Calculated properties

Rb8Ce2GdTaS12 in C2, monoclinic, (11-3)-oriented surface / r2SCAN+rVV10 (remark: may be polar) / surface formation energy: 0.44 J/m2
LiThNH2 in P4/mmm, (001) surface / r2SCAN / surface formation energy: 0.59 J/m2
Si2O3S2 in C2/c, monoclinic, (001)-oriented surface / r2SCAN / surface formation energy: 0.88 J/m2
Mg8PtCd7Sn16P32 in P-4, tetragonal, (001)-oriented surface / r2SCAN / surface formation energy: 0.80 J/m2
Ca5Au2Pb4 in Pbam, (111) surface / r2SCAN / surface formation energy: 0.73 J/m2
HfNb2O6 in P42/mnm, tetragonal, (110)-oriented surface / r2SCAN / surface formation energy: 0.90 J/m2
La2Ni2Se in R-3m, rhombohedral, (01-15)-oriented surface / r2SCAN / surface formation energy: 0.80 J/m2
Ba8Zn9Al2Si35 in R3, rhombohedral, (01-12)-oriented surface / r2SCAN / surface formation energy: 0.85 J/m2
ordered In0.5Ga1.5GeS in Pc, monoclinic, (011)-oriented surface / r2SCAN / surface formation energy: 0.56 J/m2
Sr5GaO2 in Cmmm, orthorhombic, (001)-oriented surface / r2SCAN / surface formation energy: 0.41 J/m2
Li4MoO5 in P-1, triclinic, (010)-oriented surface / r2SCAN / surface formation energy: 0.58 J/m2
LiPaO3 in C2221, (021) surface / r2SCAN+rVV10 / surface formation energy: 0.68 J/m2